Calculated properties

Compound	System	Functional	Remark	IR intensity per cell from the dynamic dipole normal to the surface [km/mol]
SiO2(101) (α-cristobalite, 4.9 single silanols/nm²)	band of the Si-O stretch of OH bonded to Si (mixed with the bend of OH bonded to Si; motion of the slab's own bonds; 8 modes per cell) at the reacting site before the step O-H* + HfI4 → O-HfI3* + HI, simulation cell of 1.6 nm²	DFT (PBEsol)	not checked against measurements	510